Computed values

PBEsol gives Ni3Al (#221) (same cell size and shape as Ni3Sb) (remark: without LO-TO splitting) an ω_max(Γ) of 252 cm^-1.